DFT results

Crystal; System; Functional; Remark; ΔE_rxn per molecule (vs uncoated surface + gas, negative if favourable) [eV]; SAM formation energy per area vs the unfunctionalized surface and gas-phase precursor (favorable when negative) [eV/nm²]; Substrate work function before coating [eV]
bare Pt(111); ordered monolayer of the carboxylic acid C7HF5O2 (R-COOH → RCOO* + ½ H2, R = pentafluorophenyl), 4.28 molecules per nm², 2 per cell; rev-vdW-DF2; not checked against measurements; -0.77; -3.3; 5.99